First-principles data

orthorhombic La$_5$PdAu$_2$ (Pbam) by r²SCAN -> interband ε2 (3 eV) 7.4, interband ε2 (5 eV) 6.2
tetragonal CaNiAs$_2$ (P4/nmm) by r²SCAN -> interband ε2 (3 eV) 4.7, interband ε2 (5 eV) 5.8
Ag2GaBi (R-3m) by r²SCAN -> interband ε2 (0.5 eV) 46, interband ε2 (0.75 eV) 48, interband ε2 (1 eV) 43, interband ε2 (1.25 eV) 38, interband ε2 (1.5 eV) 30, interband ε2 (2 eV) 16
BiZrS2 (C2/c) by r²SCAN -> interband ε2 (3 eV) 7.8, interband ε2 (5 eV) 6.7
Sc3Rh2In (P4/mmm) by r²SCAN -> interband ε2 (3 eV) 10, interband ε2 (5 eV) 13
Pd2SnSb (Pmma) by r²SCAN -> interband ε2 (3 eV) 8.3, interband ε2 (5 eV) 6.5
tetragonal Sr$_2$Cu$_4$AuAs$_3$ (P$\bar{4}$m2) by r²SCAN -> interband ε2 (0.5 eV) 15, interband ε2 (0.75 eV) 18, interband ε2 (1 eV) 16, interband ε2 (1.25 eV) 19, interband ε2 (1.5 eV) 17, interband ε2 (2 eV) 16
BiTeO4 (C2/c) by r²SCAN -> interband ε2 (0.5 eV) 9.6, interband ε2 (0.75 eV) 8.3, interband ε2 (1 eV) 2.7, interband ε2 (1.25 eV) 1.2, interband ε2 (1.5 eV) 0.71, interband ε2 (2 eV) 0.66
orthorhombic ScFeAl (Imma) by r²SCAN -> interband ε2 (3 eV) 9.7, interband ε2 (5 eV) 6.6
Mg8Rh2Pt (C2/m) by r²SCAN -> interband ε2 (0.5 eV) 61, interband ε2 (0.75 eV) 50, interband ε2 (1 eV) 37, interband ε2 (1.25 eV) 26, interband ε2 (1.5 eV) 18, interband ε2 (2 eV) 14
FeNi2Al4 (R-3m) by r²SCAN -> interband ε2 (3 eV) 9.5, interband ε2 (5 eV) 10
orthorhombic Y$_2$RuSn$_2$ (Ibam) by r²SCAN -> interband ε2 (3 eV) 14, interband ε2 (5 eV) 9.8
tetragonal Ba$_5$Mg$_4$Ga (P4/mmm) by r²SCAN -> interband ε2 (0.5 eV) 62, interband ε2 (0.75 eV) 39, interband ε2 (1 eV) 21, interband ε2 (1.25 eV) 12, interband ε2 (1.5 eV) 11, interband ε2 (2 eV) 13
monoclinic Ag$_5$Au$_4$Sn (C2/m) by r²SCAN -> interband ε2 (3 eV) 6.3, interband ε2 (5 eV) 4.1
orthorhombic YPd$_2$In$_3$ (Immm) by r²SCAN -> interband ε2 (0.5 eV) 64, interband ε2 (0.75 eV) 37, interband ε2 (1 eV) 27, interband ε2 (1.25 eV) 27, interband ε2 (1.5 eV) 30, interband ε2 (2 eV) 20
cubic ScMgPdZn (F$\bar{4}$3m) by r²SCAN -> interband ε2 (0.5 eV) 95, interband ε2 (0.75 eV) 52, interband ε2 (1 eV) 20, interband ε2 (1.25 eV) 9.9, interband ε2 (1.5 eV) 7.1, interband ε2 (2 eV) 5.0
V2CrMn (F-43m) by r²SCAN -> interband ε2 (3 eV) 23, interband ε2 (5 eV) 9.7
cubic MnAuZn$_2$ (Fm$\bar{3}$m) by r²SCAN -> interband ε2 (0.5 eV) 30, interband ε2 (0.75 eV) 12, interband ε2 (1 eV) 8.1, interband ε2 (1.25 eV) 7.4, interband ε2 (1.5 eV) 10, interband ε2 (2 eV) 7.7
monoclinic SrAg$_3$Ga$_9$ (C2/m) by r²SCAN -> interband ε2 (3 eV) 13, interband ε2 (5 eV) 3.0
tetragonal Cu$_7$Ag (P4/mmm) by r²SCAN -> interband ε2 (0.5 eV) 23, interband ε2 (0.75 eV) 5.2, interband ε2 (1 eV) 2.0, interband ε2 (1.25 eV) 0.99, interband ε2 (1.5 eV) 0.68, interband ε2 (2 eV) 7.0
tetragonal Ta$_2$Ni$_9$Ge (P4/mmm) by r²SCAN -> interband ε2 (3 eV) 22, interband ε2 (5 eV) 8.5
orthorhombic Mg$_6$Ag$_2$Al (Immm) by r²SCAN -> interband ε2 (3 eV) 4.7, interband ε2 (5 eV) 1.1
CaCuIn2 (Cmcm) by r²SCAN -> interband ε2 (0.5 eV) 40, interband ε2 (0.75 eV) 38, interband ε2 (1 eV) 31, interband ε2 (1.25 eV) 29, interband ε2 (1.5 eV) 27, interband ε2 (2 eV) 21
trigonal In$_2$Te$_3$ (P$\bar{3}$m1) by r2SCAN+rVV10 -> interband ε2 (0.5 eV) 8.0, interband ε2 (0.75 eV) 4.0, interband ε2 (1 eV) 2.5, interband ε2 (1.25 eV) 2.7, interband ε2 (1.5 eV) 3.3, interband ε2 (2 eV) 8.4